Calculated properties

| compound | space group | system | lab value | method | remark | result |
|---|---|---|---|---|---|---|
| SnWO5 | Pmn21, no. 31 | at p = 3 GPa | - | r2SCAN meta-GGA | - | longest distance from Sn to its first shell of neighbours 2.061 Å; change in volume -1.619 % |
| Ba2FeNbO6 (BFN) | P4/mmm, no. 123 | +3% isotropic strain within the (001) plane | - | DFT (PBEsol) | not the ground state | lattice constant a 4.111 Å; lattice constant c 8.002 Å; density 6.378 g/cm³; mean distance to the nearest neighbour 2.160 Å; shortest distance from Fe to its first shell of neighbours 2.055 Å; longest distance from Fe to its first shell of neighbours 2.067 Å |
| NiPtAg2Co4 | P4/mmm, no. 123 | - | - | DFT (PBE) | - | density of states within about 0.4 eV of the Fermi level 1.415 states/eV per atom; spin polarisation near the Fermi level -76.86 %; largest spin moment on one atom 1.743 μB |
| MnNbAs2 | P-3m1, no. 164 | +1% isotropic strain within the (0001) plane | - | MACE-MPA-0 (machine-learned potential) | - | energy relative to the unstrained cell 0.620 meV/atom; mean in-plane stress, positive in tension 0.579 GPa |
| B2PN | P-4m2 | - | - | PBE+D3 | without LO-TO splitting | highest zone-center phonon 914 cm-1 |
| TiNbV2N4 | P3m1, no. 156 | -4.5% (0001) biaxial strain, out-of-plane dimension fixed | - | r2SCAN meta-GGA | - | theoretical band gap 0.00 eV |
| W3Ag | P2/m | -3% uniaxial strain along [010] | - | DFT (PBE) | - | lattice constant a 2.714 Å; lattice constant b 4.415 Å; lattice constant c 5.645 Å; density 16.67 g/cm³; mean distance to the nearest neighbour 2.714 Å; shortest distance from Ag to its first shell of neighbours 2.714 Å |
| Li4RuIrO6 | C2, no. 5 | +2.4% (010) biaxial strain, out-of-plane dimension fixed | - | TPSS | - | largest spin moment on one atom 0.680 μB |
| Sn7Ge2Si7 | P3m1, no. 156 | - | - | DFT-LDA | - | density of states within about 0.4 eV of the Fermi level 0.173 states/eV per atom |
| WMoO6 | - | atomically thin sheet | - | DFT (PBE) | doubtful | electron affinity 8.57 eV |
| PtSn4-type IrSn4 | - | +1.5% (001) biaxial strain, out-of-plane dimension fixed | - | r2SCAN+SOC | - | density of states within about 0.2 eV of the Fermi level 0.371 states/eV per atom |
| GaAl3N2P2 | Pm, no. 6 | - | - | DFT (PBE) | doubtful | static dielectric constant 12.3 |
| BaSr3F8 | Pm-3m, no. 221 | - | - | PET-MAD-S 1.6 (machine-learned potential) | - | bulk modulus 69 GPa |
| Zn3SSe2 | I-4m2, no. 119 | - | - | revPBE+D3(BJ) | - | bulk modulus 66 GPa |
| Hf3VCN3 | Amm2 | no spin | - | WC | - | density of states within about 0.4 eV of the Fermi level 0.409 states/eV per atom |
| NbWSn2S8 | P3m1 | at 6 GPa | - | rev-vdW-DF2 | doubtful | density of states within about 0.4 eV of the Fermi level 0.271 states/eV per atom |
| Ge5Si | P2/m, no. 10 | - | - | GFN1-xTB (tight binding) | - | bulk modulus 71 GPa |
| B2 RhAl | Pm-3m | - | - | MACE-MPA-0 (machine-learned potential) | - | shear modulus (Hill average) 103.8 GPa; Young's modulus (Hill average) 266.1 GPa; elastic constant C11 318.8 GPa; elastic constant C12 146.2 GPa; elastic constant C44 117.4 GPa; Poisson's ratio (Hill average) 0.282 |
| anatase HfO2 | I41/amd | - | HfO2 (phase not stated): smallest direct gap 5.9 eV | DFT-LDA | - | theoretical smallest direct gap 4.484 eV |
| cubic GeTiO3 | - | - | - | DFT (PBEsol) | without LO-TO splitting | highest zone-center phonon 584 cm-1 |
| Al4P3Sb | Amm2, no. 38 | - | - | HSE06 hybrid DFT | - | theoretical smallest direct gap 1.201 eV |
| Pt2AgCu5 | Cmmm, no. 65 | - | - | DFT (PBEsol) | - | formation energy -0.08 eV/atom |
| Ba2MnSnO6 | P-3m1 | -1% uniaxial strain along [0001] | - | MACE-MPA-0 (machine-learned potential) | - | volume 15.6 Å³/atom |
| Ge3Si | R-3m, no. 166 | +1% isotropic strain within the (0001) plane | - | SevenNet-0 (machine-learned potential) | - | energy relative to the unstrained cell 1.226 meV/atom; mean in-plane stress, positive in tension 0.843 GPa |